Calculated properties

Ta(110) (clean surface), surface Ta atom (bonded to 10 Ta, and to Cl of the adsorbate; level with the adsorbate-free surface's top heavy atom; one of 5 alike) beside the adsorbed product of the step SiH2Cl* → SiH2* + Cl* (earlier: SiH2Cl2 dissociates at its bond to Cl), surface coverage 0.81 nm⁻² | r²SCAN+rVV10 (remark: the product may have lower forms) | shortest Ta-Ta bond distance 2.81 angstrom | maximum bond distance r<sub>max</sub>(Ta–Ta) 3.42 angstrom | r(Ta_surf–Cl_ads) 2.58 angstrom